First-principles data

crystal & case & theory & remark & result \\
\hline
the reaction Ni(tmeda)Cl* + Al(CH3)2Cl2* → Ni(tmeda)(CH3)Cl* + Al(CH3)Cl2* on Al-terminated Ni2Al3(10-11) & tmeda: tetramethylethylenediamine & harmonic transition-state theory on optB88-vdW//rev-vdW-DF2 & the same calculation in rev-vdW-DF2 missed its lab check on barriers; the barrier may be far too high, as the path may not begin at the reactant's lowest pose; further bonds break past the saddle & log10 of the forward rate constant in s⁻¹ at 200 °C, per site at unit coverages -5.8; log10 of the forward rate constant in s⁻¹ at 300 °C, per site at unit coverages -2.7; log10 of the forward rate constant in s⁻¹ at 400 °C, per site at unit coverages -0.5 \\
a-In–Ga–Zn–O with cation ratio In:Ga:Zn = 3:1:2 & Ga atom (bonded to 4 O; 3.53 Å from the defect) at an O vacancy holding one H (charge -1; as H on metal; the missing O was bonded to 1 In and 2 Zn; nearest metals Zn at 1.8 Å, Zn at 2.0 Å, In at 2.1 Å, In at 3.3 Å and Ga at 3.4 Å) & r²SCAN & not checked against measurements; a learned potential made the glass; it may ionize in a larger cell; metals trap two of the electrons, and in HSE06 such forms are almost never as stable as charge +1; without the cell's charged background, about 0.2 eV higher per unit of positive charge; with the core hole its sign may differ & Ga 1s binding energy shift in the initial-state approximation, relative to the Ga mean in the pristine film 0.35 eV; initial-state Ga 1s core-level binding energy shift relative to the same atom in the defect-free structure -0.06 eV \\